DFT results

NbRuSb half-Heusler by DFT (PBEsol) -> Poisson's ratio (Voigt–Reuss–Hill average) 0.330, polycrystalline longitudinal sound velocity 5.549 km s⁻¹, polycrystalline transverse sound velocity 2.793 km s⁻¹, elastic Debye temperature θ_D 348.8 K
orthorhombic MgSSeZn (space group #25), +2.4% (010) biaxial strain by DFT (PBE) -> hole effective mass m_h* harmonically averaged over directions 0.399 m_0, strain energy 7.944 meV atom⁻¹, half-trace of the in-plane stress tensor (compression negative) 2.344 GPa